Simulation summary

compound; symmetry; system; theory; result
Mg4W3O14; P-1; -; r2SCAN+U; E_form -2.47 eV per atom
LaZn3AlTi3O12; R-3; -; r²SCAN; V/N 10.3 A^3/atom
Na7Fe9O18; P-1, triclinic; -; r2SCAN+U+rVV10; V/N 11.0 A^3/atom
CuMnVO4(010) slab; Cmcm, orthorhombic; on: cation; r2SCAN+U; "energy change upon H2O adsorption on a metal or metalloid ion -0.89 eV; energy change upon NH3 adsorption on a metal or metalloid ion -0.95 eV; cation-site adsorption energy of H2O relative to that of NH3 0.06 eV"